Computed values

clean (0001) surface of β-Si₃N₄, C atom (bonded to N and 3 C; C-N 1.48 Å, C-C 1.54 to 1.57 Å) of intact adsorbed W(NtBu)2(NMe2)2, adsorbed at a surface density of 0.67 × 10¹⁴ per cm² by HSE06 ΔSCF on r2SCAN+rVV10 geometries (remark: its lab check passed, but had no case like this; the surface is metastable, as it has a lower form; partly dissociated, with a bond stretched by over 18%) -> binding energy Eb of the carbon 1s level with respect to the vacuum level of the surface without adsorbates (calibrated to one measured line) 292.60 eV
a-SiC:H with 42 at.% H (modeled as Si₄₀C₄₄H₆₀), reaction Si-C + H2S → Si-SH + H-C of one molecule with one Si-C bond, one 1.9 Å bond taken as typical, Si (attacked, 4 C neighbours) and C (leaving, 2 H and 2 Si neighbours at 106°, 108° and 109° to the bond), molecule at the site, pre-reaction by r2SCAN+rVV10 (remark: the glass is a bond-switching model) -> internuclear distance r between the attacked silicon and the leaving carbon 1.89 angstrom, distance of the molecule's sulfur atom from the attacked silicon atom 5.73 angstrom, distance between the S of the molecule and the transferred H 1.33 angstrom, distance d(C–H) between the leaving and transferred atoms 6.45 angstrom
amorphous In-Ga-Zn-O (In:Ga:Zn = 2:1:3), Ga atom (bonded to 4 O; 3.95 Å from the defect) at an O vacancy (charge 0; the missing O was bonded to 1 In and 3 Zn; nearest metals In at 1.4 Å, Zn at 1.9 Å, Zn at 2.0 Å, Zn at 2.2 Å and Zn at 3.2 Å) by HSE06 on r2SCAN geometries (remark: such values missed their lab check; a learned potential made the glass) -> ⁷¹Ga quadrupole coupling constant (C_Q) 13.4 MHz
Si dangling bond with two Si and one O back bonds near the Si(001)/HfO₂ interface, 0.4 Å into the Si from interface 1, the upper (001) face of Si against HfO2, total charge 0, reaction: Si-H + H′2 → Si-H′ + HH′ by r2SCAN + transition-state theory with a kT/h prefactor (remark: one path at one site in one model; the products have a lower arrangement; the same calculation in HSE06 missed its lab check) -> log10 of the ZPE-corrected reverse rate constant in s⁻¹ at 125 °C -10.6, log10 of the ZPE-corrected reverse rate constant in s⁻¹ at 400 °C -0.7
hydroxylated wurtzite ZnO(0001) (5.6 bridging OH/nm²), surface Zn atom (bonded to 4 O, and to Cl of the adsorbate; 1.1 Å below the adsorbate-free surface's top heavy atom) beside intact adsorbed HfCl4, adsorbed at a surface density of 0.92 × 10¹⁴ per cm² by PBEsol ΔSCF on r2SCAN+rVV10 geometries (remark: its lab check passed, but had no case like this; the slab has an unscreened polarization field; the slab's own field lowers the top's lines by roughly 0.2 eV against the substrate's; its calibration, in a metal, may not carry over; a bond of the surface opens) -> binding energy Eb of the zinc 2p3/2 level with respect to the vacuum level of the surface without adsorbates (calibrated to one measured line) 1024.35 eV
2H-aluminium nitride, Sn substitutional on Al (SnAl), charge 0, spin 1/2, about Cs symmetry, nucleus: N with 3 Al at 1.85 to 1.88 Å and 1 Sn at 2.16 Å, 2.16 Å from the atom with the most spin, mean of 3 alike by DD-PBE0 on HSE06 geometries (remark: this charge is never the stable one) -> a_iso(¹⁴N) 70.1 MHz, axial part b of the ¹⁴N hyperfine interaction (A∥ = a_iso + 2b) 7.41 MHz, quadrupolar coupling constant CQ for nitrogen-14 1.07 MHz, integrated spin magnetization in the atom's Voronoi volume 0.156 electrons
monoclinic gallium sesquioxide, Re substitutional on Ga (ReGa), 6-fold O-coordinated Ga site, mean distance 2.00 Å, total magnetic moment 2 μB for q = +2 and 3 μB for q = +1 by HISS (remark: such values missed their lab check) -> reorganisation energy λ for q = +2, starting at the q = +1 equilibrium geometry 1.07 eV, Huang–Rhys factor for lattice relaxation after the charge-state change +1 → +2, evaluated in charge state +2 20, ħω_eff, charge state q = +2, along the +2/+1 configuration coordinate 48 meV, reorganisation energy λ for q = +1, starting at the q = +2 equilibrium geometry 1.11 eV, Huang–Rhys factor for lattice relaxation after the charge-state change +2 → +1, evaluated in charge state +1 21, ħω_eff, charge state q = +1, along the +2/+1 configuration coordinate 48 meV
IGZO (ZnInGaO₄) [R3m], vanadium substitutional on In, ordered configuration, +1 charge state, spin moment 1 μB, carrier scattering excluded, defect density 1e20 cm⁻³ by r2SCAN + T-matrix and Boltzmann transport (remark: this method missed its lab check on dopants that give free carriers; the defect's scattering is probably a little low; leaves out scattering by the defect's spin or reorientation; the change in the bonds probably reaches beyond the atoms calculated; the real, disordered material conducts heat much less well) -> mean phonon-defect scattering rate at 0.5 THz (force-constant perturbation only) 0.019 ns⁻¹, mean phonon-defect scattering rate at 1 THz (force-constant perturbation only) 0.30 ns⁻¹, mean phonon-defect scattering rate at 1.5 THz (force-constant perturbation only) 1.9 ns⁻¹, mean phonon-defect scattering rate at 2 THz (force-constant perturbation only) 13 ns⁻¹, mean phonon-defect scattering rate at 3 THz (force-constant perturbation only) 44 ns⁻¹, mean phonon-defect scattering rate at 4 THz (force-constant perturbation only) 58 ns⁻¹
first intermediate in the aqueous cleavage of the Si-Si bond of SiH-Si at a corner of a ten-atom cage cut from silicon and capped with H, as on a (111) face (a cluster model of silicon) by OH⁻, 3 further explicit waters, etchant at 1 mol/L, associative path; at this point: adduct by ωB97M-V/SMD//B3LYP-D4 -> Wiberg bond index of the Si–Si bond to the leaving group 0.44, intrinsic atomic orbital partial charge on the central silicon atom 0.52 e, IAO charge on the leaving Si -0.13 e, Wiberg bond index of the newly formed Si–O bond 0.50
polar orthorhombic (Pca21) HfO2 with La on 6.25% of the cation sites and compensating vacancies on 1.56% of the O sites, (111) film at 0% biaxial strain, one quasi-random Hf30La2O63 cell, uniform polarization reversal with the polar and spacer layers swapping roles by GGA-PBEsol (remark: not checked against measurements) -> energy of the switched state relative to the initial state, with the dopant sites unchanged 27.6 meV per formula unit, Ps along c (ΔP/2) 47.4 μC/cm2
layered hexagonal (held flat) GaN with Ca on 16.7% of the cation sites and Nb on 8.33% of the cation sites, stress-free, one quasi-random Ga36Ca8Nb4N48 cell by GGA-PBEsol (remark: not checked against measurements) -> lattice parameter a 3.465 angstrom, cell parameter c 4.628 angstrom
N in-diffusion at Si-terminated IrSi(011), axis order b < a < c, weakest-bound atom of the adsorbed N layer, 5.1 nm⁻² or 4 per cell, with the others on the surface, most stable surface site to most stable site (depth ≤ 2.15 Å) by rev-vdW-DF2 + harmonic transition-state theory (remark: not checked against measurements; the layer reconstructs the surface, and other reconstructions may be lower; metastable, as a structure with two adatoms bonded lies lower; a whole plane shifted sideways, so it may depend on the slab's size; the saddle leads to a state with another adatom moved) -> log₁₀ rate constant (s⁻¹) at 200 °C -12.2, log₁₀ rate constant (s⁻¹) at 300 °C -7.8, log₁₀ rate constant (s⁻¹) at 400 °C -4.8